compound	case	functional	remark	result
Ga in contact with AlSb(001)	-	DFT-r2SCAN	-	interfacial energy per unit area (γ$_{int}$) 0.37 J m⁻²
4H-SiC channel with an Y$_{0.9}$Er$_{0.1}$O$_{1.5}$ dielectric	-	dielectric-dependent PBE0	a learned potential made the glass; 4f levels left out	calculated forbidden gap width of the dielectric 5.607 eV
Pnma NiSi(011) on a Fm-3m CoSi$_{2}$(111) substrate	-	r2SCAN+rVV10	-	work of separation 2.94 J m⁻²; d$_{min}$ (film–substrate) 2.23 Å; ΔΦ (NiSi relative to CoSi$_{2}$) -0.44 eV
AlSb$_{0.25}$P$_{0.75}$/Ga$_{0.4375}$In$_{0.5625}$P heterojunction on GaAs(001)	-	HSE06+SOC	-	CBO (Ga0.4375In0.5625P relative to AlSb0.25P0.75) 0.221 eV; VBO (AlSb0.25P0.75 relative to Ga0.4375In0.5625P) 0.110 eV; calculated band gap E$_{g}$ of AlSb0.25P0.75 1.504 eV; calculated band gap E$_{g}$ of Ga0.4375In0.5625P 1.835 eV
P6$_{3}$/mmc VP(10-10) on a Fm-3m LaSe(100) substrate	-	r2SCAN+rVV10	-	work of separation 1.62 J m⁻²; d$_{min}$ (film–substrate) 2.99 Å; ΔΦ (VP relative to LaSe) 2.69 eV
R-3m BaTiF6(10-10) on Ia-3 Lu2O3(100)	-	r2SCAN+rVV10	-	work of separation 1.22 J m⁻²; d$_{min}$ (film–substrate) 1.70 Å; interfacial dipole shift -0.64 eV
P4132 Nb3Al2C(100) on I-42d CuAlTe2(110)	-	r2SCAN+rVV10 with HSE06 band edges	this method failed a lab check: a barrier's change between two metals on one substrate	Schottky barrier to the conduction band 1.34 eV; Schottky barrier to the valence band 0.77 eV
single-layer GeSe on a NiTe$_{2}$ electrode	-	r2SCAN+rVV10	-	unrelaxed interfacial cleavage energy 0.387 J m⁻²; equilibrium interlayer distance d$_{eq}$ 3.283 Å; work function Φ of the contact 4.636 eV; sheet-induced vacuum level shift -0.081 eV
Fd-3m Si(100) on a Pna2$_{1}$ BiInO$_{3}$(110) substrate	-	r2SCAN+rVV10	-	work of separation 1.51 J m⁻²; d$_{min}$ (film–substrate) 1.61 Å; interfacial dipole shift 0.65 eV
single-layer antimonene on a Co(10-10) electrode	-	r2SCAN+rVV10	the sheet didn't stay whole	unrelaxed interfacial cleavage energy 3.105 J m⁻²; equilibrium interlayer distance d$_{eq}$ 1.822 Å; work function Φ of the contact 4.806 eV; sheet-induced vacuum level shift -0.434 eV
Cl_i at the TiC(111)/4H-SiC(0001) interface	3.05×10¹⁴/cm²	DFT-r2SCAN	a lone dopant may differ; an idealized interface; this method failed its lab check on Si and Ge	dopant segregation energy, 4H-SiC bulk to interface -5.99 eV; E(solute at interface) − E(solute in bulk TiC) -0.65 eV; impurity energy difference between bulk TiC and bulk 4H-SiC, E(TiC) − E(4H-SiC) -5.33 eV; dopant-induced shift of the electron Schottky barrier -0.26 eV
amorphous Y0.8Ti0.2O1.6 on 4H-SiC	-	DFT-r2SCAN	a learned potential made the glass	density of the dielectric 4.732 g cm⁻³; high-frequency dielectric constant of the insulator 3.959